{"formula": "α-Al2O3", "sg": "R-3c", "case": "Ca on Al's site next to F on O's site, charge 0, atom: F with 3 Al at 1.83 to 2.17 Å, 1 Ca at 2.09 Å and 1 O at 2.34 Å, part of the defect", "xc": "PBEsol ΔSCF on r²SCAN geometries", "remark": "such values missed their lab check, which had only other elements", "F 1s XPS chemical shift vs. F on the O site (q = +1) [eV]": -0.33}
{"formula": "amorphous SiO2 with 4.1 OH groups/nm²", "case": "F atom (in a molecule with no bond to the surface; bonded to C; F-C 1.36 Å; one of 2 alike) of intact adsorbed hexafluorobutadiene, θ = 0.69 nm⁻²", "xc": "PBEsol ΔSCF on r²SCAN+rVV10 geometries", "remark": "not checked against measurements; one small patch, and a learned potential made the glass; the surface is metastable, as it has a lower form", "gas-phase-referenced F 1s CLS (C4F6, F bonded to C, F–C 1.35 Å) [eV]": -0.73}
{"formula": "β-Si3N4 (0001) with surface densities of 6.0 nm⁻² for OH and 6.0 nm⁻² for NH", "case": "F atom (bonded to Mo; one of 5 alike) of intact adsorbed MoF6, θ = 0.67 nm⁻²", "xc": "r²SCAN ΔSCF on r²SCAN+rVV10 geometries", "remark": "not checked against measurements; the surface is metastable, as it has a lower form; a bond of the surface opens; less sure, as electrons probably drifted into a level that the hole pulls down", "EB(F 1s) − EB(F 1s, F bonded to Mo in MoF6 gas) [eV]": -3.05, "screening contribution to the F 1s binding energy shift with respect to F bound to Mo in gaseous MoF6 [eV]": -1.35}